GGA-PBEsol gives SrNbNO2 (P4mm) (remark: doubtful) a static k value of 35.1.